Cp-covered Al/Ir-terminated IrAl(110), in-plane cell area 1.02 nm²
functional: optB88-vdW//rev-vdW-DF2
remark: not checked against measurements; a forced packing, past saturation
mean formation energy per adsorbate (4.9 per nm², against CH4(g) and H2(g)): 5.92 eV

monoclinic InGaZnO4 [P2/m], (v_In–W_In) defect complex, Ga and Zn ordered in rows, charge +1, spin 1/2, on the In site with 6 O at a mean 2.19 Å and the In site with 6 O at a mean 2.19 Å, about C1 symmetry, nucleus: In with 6 O at 2.13 to 2.24 Å, 5.06 Å from the atom with the most spin
functional: DD-PBE0 on HSE06 geometries
quadrupole coupling eQVzz/h of ¹¹⁵In: 161 MHz
net spin on the atom (in its Voronoi cell): 0.000 electrons

bare Rh(111), N atom (bonded to 2 C, and to Rh of the surface) of intact adsorbed pyridine, coverage 1.01 per nm²
functional: PBEsol ΔSCF on r2SCAN+rVV10 geometries
remark: its lab check passed, but had no case like this
core-level N 1s binding energy (from the Fermi level, calibrated to one measured line): 397.91 eV

CNH(ads) → NH(ads) + C(ads) on W(110)
functional: rev-vdW-DF2
C-N distance in the transition state (breaking bond): 1.96 Å
magnitude of the transition state's imaginary frequency (rigid slab): 429 cm-1
net Bader charge on the adsorbate in the transition state: -1.62 e
zero-point correction to the forward barrier: -0.05 eV

zinc-blende GeSi [F-43m], Bi_Ge, modeled as ordered, q = +1 defects at 1E20/cm³, no phonon scattering by electrons or holes
functional: PBEsol (partly with r2SCAN force constants) + T-matrix and Boltzmann transport
remark: the same calculation in r2SCAN missed its lab check on dopants that give free carriers; the real, disordered material conducts heat much less well
reduction of the lattice thermal conductivity at 300 K: 63 %
added thermal resistivity at 300 K: 16 m K/kW

the gas-phase dissociation Ga(tBu)⁺ → Ga + tBu⁺
functional: ωB97M-V//ωB97X-D3(BJ)
remark: not checked against measurements
dissociation energy at 0 K: 1.95 eV

tetragonal TaPd [P4/nmm], structure optimized with r2SCAN
functional: r2SCAN with spin–orbit coupling + Boltzmann transport with a constant mean free path
remark: the same calculation in r2SCAN missed its lab check; a component's sign depends on the scattering that is assumed; so anisotropic that a polycrystal's value can lie far from the mean
ordinary weak-field Hall coefficient at 295 K (negative if electron-like) (field along a): 0.631 ×10⁻¹⁰ m³/C
ordinary weak-field Hall coefficient at 295 K (negative if electron-like) (field along c): -0.671 ×10⁻¹⁰ m³/C
ordinary weak-field Hall coefficient at 295 K (negative if electron-like) (averaged over directions): 0.197 ×10⁻¹⁰ m³/C

gas-phase reaction Ni(CH2CHCH2)2 + CH3OH → Ni(CH2CHCH2)(CH3O) + CH3CHCH2
functional: PBE0-D3(BJ)//ωB97X-D3(BJ)
remark: the same calculation in ωB97M-V missed its lab check on transition metals' reaction enthalpies
reaction enthalpy at 298 K: 68.8 kJ/mol